{"compound": "TiWSi3C5", "space_group": "P3m1, #156", "method": "DFT (r2SCAN)", "formation energy [eV/atom]": -0.04}
{"compound": "Zn2CaSr2P4", "space_group": "C2/m, #12", "method": "MACE-MPA-0 (machine-learned potential)", "bulk modulus [GPa]": 57}
{"compound": "ZnPd2Cu", "space_group": "Fm-3m", "system": "on the lattice of MgPd2Cu", "method": "DFT-LDA", "density of states within about 0.2 eV of the Fermi level [states/eV per atom]": 0.173, "mean Fermi velocity [10⁵ m/s]": 9.563}
{"compound": "RhAlMo2", "space_group": "Cmmm, #65", "method": "hybrid DFT (HSE06)", "lowest optical phonon at the zone centre (negative if imaginary) [cm⁻¹]": 80.59}
{"compound": "BiCd2SbO6", "space_group": "R-3, #148", "method": "r2SCAN+D3(BJ)", "static dielectric constant": 44.1}
{"compound": "MoZnN2", "space_group": "P63/mmc, #194", "system": "(10-10) plane strained biaxially by -0.75%", "method": "DFT (PBEsol)", "energy relative to the unstrained cell [meV/atom]": 1.845, "mean in-plane stress, positive in tension [GPa]": -4.137}
{"compound": "IrW2Ta2", "space_group": "I4/mmm, #139", "method": "hybrid DFT (HSE06)", "density of states within about 0.2 eV of the Fermi level [states/eV per atom]": 0.619}
{"compound": "Ir9NbTi2", "space_group": "P-3m1, #164", "method": "DFT-LDA", "volume [Å³/atom]": 14.0}
{"compound": "InAg2", "space_group": "R3m, #160", "method": "r2SCAN+D3(BJ)-ATM", "remark": "doubtful", "mean Fermi velocity [10⁵ m/s]": 10.29}
{"compound": "Sc6TeSe12", "space_group": "R-3, #148", "method": "SevenNet-0 (machine-learned potential)", "elastic constant C44 [GPa]": 17.66, "Poisson's ratio (Hill average)": 0.381, "longitudinal speed of sound in a polycrystal [km/s]": 3.980, "transverse speed of sound in a polycrystal [km/s]": 1.745, "elastic Debye temperature [K]": 201.0}
{"compound": "InGaAl3P5", "space_group": "R3m", "method": "DFT (PBEsol)", "elastic constant C13 [GPa]": 44.13, "elastic constant C33 [GPa]": 160.6, "elastic constant C44 [GPa]": 38.24, "Poisson's ratio (Hill average)": 0.274, "Vickers hardness (empirical estimate) [GPa]": 6.564, "longitudinal speed of sound in a polycrystal [km/s]": 6.530}
{"compound": "Mg4BaGeSi2", "space_group": "P4/mmm, #123", "method": "DFT (PBEsol)", "remark": "doubtful", "resistivity from phonons at 300 K (in the basal plane) [μΩ cm]": 57.97, "resistivity from phonons at 300 K (along c) [μΩ cm]": 111.7, "electron-phonon coupling constant λ": 0.219, "electrons' mean free path at 300 K [nm]": 10.47}